First-principles data

## NbSi2 (P6222, hexagonal), vacancy-mediated Au diffusion, Nb-substitutional, in a pair with V_Nb, rich limits at Δμ_i = 0 or zero vacancy formation energy, whichever is reached first, without other compounds
PBEsol on r2SCAN geometries results
remark: the same calculation in r2SCAN missed its lab check; an upper bound; diffusion in real samples may be far faster
Q with thermal equilibrium vacancies (Nb-rich limit): 8.66 eV
Q with thermal equilibrium vacancies (Si-rich limit): 6.68 eV

## Al3Ni2 (P-3m1, trigonal), vacancy-mediated In diffusion, Al-substitutional, in a pair with V_Al, rich limits at Δμ_i = 0 or zero vacancy formation energy, whichever is reached first, without other compounds
optB86b-vdW on r2SCAN geometries results
remark: the same calculation in r2SCAN missed its lab check; an upper bound; diffusion in real samples may be far faster
Q with thermal equilibrium vacancies (Ni-rich limit): 2.48 eV
Q with thermal equilibrium vacancies (Al-rich limit): 3.51 eV

## Al2Au (Fm-3m, cubic), vacancy-mediated Bi diffusion, Al-substitutional, in a pair with V_Al, rich limits at Δμ_i = 0 or zero vacancy formation energy, whichever is reached first, without other compounds
r2SCAN results
remark: this method missed its lab check; an upper bound; diffusion in real samples may be far faster
Q with thermal equilibrium vacancies (Au-rich limit): 1.70 eV
Q with thermal equilibrium vacancies (Al-rich limit): 2.42 eV

## TiTaN2 (I41/amd), Fe migration by the vacancy mechanism, an ordered alloy, on N's site, paired with a vacancy of N
RPBE on r2SCAN geometries results
remark: the same calculation in r2SCAN missed its lab check; diffusion in real samples may be far faster
activation energy of diffusion with equilibrium vacancies, referenced to N2: 3.24 eV

## MoN (Pnma, orthorhombic), vacancy-mediated Cd diffusion, substituting for Mo, with an Mo vacancy partner, cell setting b < c < a, rich conditions bounded by the elemental phases or by spontaneous vacancy formation, other compounds neglected
optB86b-vdW on r2SCAN geometries results
remark: the same calculation in r2SCAN missed its lab check; the perfect host can distort, which makes this less sure; a structure wasn't relaxed in its final electronic state; diffusion in real samples may be far faster
Q with thermal equilibrium vacancies (Mo-rich limit): 3.68 eV
Q with thermal equilibrium vacancies (N-rich limit): 2.61 eV

## Ti2AlC (P63/mmc), Pt migration by the vacancy mechanism, on Al's site, paired with a vacancy of Al
PBEsol on r2SCAN geometries results
remark: the same calculation in r2SCAN missed its lab check; diffusion in real samples may be far faster
activation energy of diffusion with equilibrium vacancies, referenced to bulk Al: 3.71 eV

## IrSi (Pnma), Bi migration by the vacancy mechanism, on Si's site, paired with a vacancy of Si, axes b < a < c, rich limits set by the pure elements or spontaneous vacancies, ignoring other compounds
optB86b-vdW on r2SCAN geometries results
remark: the same calculation in r2SCAN missed its lab check; an upper bound; diffusion in real samples may be far faster
Q with thermal equilibrium vacancies (Ir-rich limit): 3.06 eV
Q with thermal equilibrium vacancies (Si-rich limit): 4.36 eV

## CNTi2 (I41/amd, tetragonal), vacancy-mediated Au diffusion, ordered-alloy cell, substitutional defect at Ti as a complex with a Ti monovacancy
optB86b-vdW on r2SCAN geometries results
remark: the same calculation in r2SCAN missed its lab check; diffusion in real samples may be far faster
activation energy of diffusion with equilibrium vacancies, referenced to bulk Ti: 8.19 eV

## Ru2Al3 (I4/mmm), Sb migration by the vacancy mechanism, starting from Sb on Ru's site and a vacancy of Ru, whose lowest pair has Sb moved to Al's site, rich limits set by the pure elements or spontaneous vacancies, ignoring other compounds
RPBE on r2SCAN geometries results
remark: the same calculation in r2SCAN missed its lab check; an upper bound; diffusion in real samples may be far faster
Q with thermal equilibrium vacancies (Ru-rich limit): 5.07 eV
Q with thermal equilibrium vacancies (Al-rich limit): 3.39 eV

## Hf (P63/mmc, hexagonal), vacancy-mediated Zr diffusion, Hf-site substitutional–vacancy pair, vacancy also on the Hf site
optB86b-vdW on r2SCAN geometries results
remark: the same calculation in r2SCAN missed its lab check on differences between solutes
activation energy of diffusion with equilibrium vacancies: 3.22 eV
diffusion activation energy at constant vacancy concentration: 0.90 eV

## CHf (Fm-3m, cubic), vacancy-mediated Pt diffusion, C-substitutional, in a pair with V_C, rich limits at Δμ_i = 0 or zero vacancy formation energy, whichever is reached first, without other compounds
PBEsol on r2SCAN geometries results
remark: the same calculation in r2SCAN missed its lab check; diffusion in real samples may be far faster
Q with thermal equilibrium vacancies (Hf-rich limit): 3.64 eV
Q with thermal equilibrium vacancies (C-rich limit): 4.86 eV

## MoSi2 (I4/mmm, tetragonal), vacancy-mediated Be diffusion, Si-substitutional, in a pair with V_Si, rich limits at Δμ_i = 0 or zero vacancy formation energy, whichever is reached first, without other compounds
RPBE on r2SCAN geometries results
remark: the same calculation in r2SCAN missed its lab check; may not be converged with the cell's size; diffusion in real samples may be far faster
Q with thermal equilibrium vacancies (Mo-rich limit): 2.42 eV
Q with thermal equilibrium vacancies (Si-rich limit): 3.11 eV